Simulation summary

tetragonal V₈Ni [I4/mmm, No. 139]; DFT-r2SCAN; C33 300.4 GPa; C44 43.32 GPa; Hill-averaged Poisson ratio 0.369; polycrystalline longitudinal sound velocity 6.433 km/s; transverse sound velocity v_t of the polycrystalline aggregate 2.928 km/s; Θ_D (elastic) 419.2 K
hexagonal InAl₂C [P6₃/mmc, No. 194]; DFT-PBEsol; C33 229.3 GPa; C44 27.75 GPa; Hill-averaged Poisson ratio 0.263; polycrystalline longitudinal sound velocity 6.026 km/s; transverse sound velocity v_t of the polycrystalline aggregate 3.418 km/s; Θ_D (elastic) 462.0 K